A neutral missing rhodium atom (site 3 of 4) in Ti2MoRh9 [P4/mmm] (48-atom host supercell) was studied in optB88-vdW, where its electronic DOS in a window of about ±0.4 eV centered on the Fermi energy equals 0.776 states/eV per atom.
Within r2SCAN, a film with its surfaces parallel to the (110) planes of LiCaCoH6 (with a thickness of about 9 Å) is found to have an ionization potential (IP) of 5.10 eV.
Fe substituting for Ti in TiAu2 [I4/mmm] (1 in 9) was studied in r2SCAN, where its electronic DOS in a window of about ±0.4 eV centered on the Fermi energy equals 0.541 states/eV per atom, its spin polarization near EF equals 21.37 % and its largest local magnetic moment (spin contribution) equals 3.465 μB.
Copper-site calcium in L12 AuCu3 (1/24 substitution) was studied in r2SCAN, where its electronic DOS in a window of about ±0.4 eV centered on the Fermi energy equals 0.295 states/eV per atom.